Computed values

compound  space group  method  remark  result  experimental value
La6CoNi2  P2_1/c, No. 14  r2SCAN meta-GGA  -  La 5d contribution to N(EF) in states per eV per La atom 1.03; La 4f contribution to N(EF) in states per eV per La atom 0.095; Co 3d contribution to N(EF) in states per eV per Co atom 0.39; Ni 3d contribution to N(EF) in states per eV per Ni atom 0.23  -
ErMn2O5  Pbam, No. 55  HSE06 hybrid DFT  4f moments left out  largest sphere-integrated Mn moment magnitude 3.27 μB  ErMn2O5 (phase not stated): ordered moment = 2.7 μB (for Mn, 1.5 K, Mn4+ site, helical order, neutron diffraction)